Simulation summary

Within optB88-vdW, a tantalum-on-yttrium substitution (Ta$_{Y}$) in orthorhombic YIr$_{2}$Si$_{2}$ (Cmme) (1/6 substitution) is found to have a density of states within about 0.4 eV of the Fermi level of 0.444 states/eV per atom. Within PBEsol, the (001) surface of PdNi4Cu4 (I4/mmm) (7.1 Å film) is found to have a density of states within about 0.2 eV of the Fermi level of 1.195 states/eV per atom and a largest spin moment on one atom of 0.576 μB. Ta substituting for Nb (site 2 of 2) in HfNb2Si2C5 (Cm) (1 in 6) was studied in SCAN+rVV10, where its density of states within about 0.4 eV of the Fermi level equals 0.298 states/eV per atom. A neutral bromine vacancy (V$_{Br}$) (2-fold site) in orthorhombic SnBr$_{2}$ (Pnma) (calculated in a cell of 24 atoms) was studied in r2SCAN, where its net spin moment of the cell equals 1 μB and its largest spin moment on one atom equals 0.178 μB. Within SG4, triclinic HfTe$_{3}$ (P$\bar{1}$) is found to have a density of states within about 0.4 eV of the Fermi level of 0.359 states/eV per atom. Within r2SCAN+rVV10, a zinc-on-indium substitution (Zn$_{In}$) in tetragonal Ba$_{2}$InGa$_{3}$Ge$_{4}$ (P$\bar{4}$m2) (1/4 substitution) is found to have a density of states within about 0.4 eV of the Fermi level of 0.291 states/eV per atom. Within r2SCAN, YNp3H8 (Pm-3m) (remark: doubtful: the cells may be in different spin or electronic states, so their differences needn't come from the stated change) is found to have a net magnetic moment of 1.15 μB per atom. A zinc-on-copper substitution (Zn$_{Cu}$) in tetragonal Au$_{5}$CuBi (P4/mmm) (1/4 substitution) was studied in r2SCAN, where its substitution energy equals -0.43 eV. Within r2SCAN, a neutral platinum-on-silicon antisite (Pt$_{Si}$) in hexagonal TiPtSi (P6$_{3}$mc) (relative to the pure elements, supercell of 36 atoms) is found to have a formation energy of 0.97 eV. Within PBEsol, a (100)-oriented film of Lu$_{2}$Ni$_{2}$In (about 7 Å thick, with yttrium in place of the outermost lutetium) is found to have a density of states within about 0.2 eV of the Fermi level of 0.768 states/eV per atom. Within HSE06, tetragonal FeRhCu$_{2}$ (I$\bar{4}$m2) is found to have a net magnetic moment of 1.06 μB per atom. tetragonal NaMg$_{2}$AlS$_{4}$ (I$\bar{4}$2m) was studied in vdW-DF2, where its formation energy equals -1.64 eV per atom. orthorhombic MgHg$_{2}$Te$_{3}$(010) (Imm2) (20.6 Å thick film) was studied in PBEsol, where its electron affinity equals 4.60 eV. Within r2SCAN+rVV10, the (11-20) surface of Cr2TaNbC4 (R-3m) (4.6 Å film) is found to have a density of states within about 0.2 eV of the Fermi level of 0.488 states/eV per atom, a spin polarisation near the Fermi level of 27.78 % and a largest spin moment on one atom of 1.789 μB. Within GW (G0W0 from r2SCAN), cubic Li$_{4}$Mg$_{4}$Bi$_{3}$As (P$\bar{4}$3m) is found to have a calculated band gap of 1.40 eV. monoclinic ZnAl$_{3}$(010) (C2/m) (8.4 Å thick film) was studied in HSE06, where its work function equals 3.81 eV.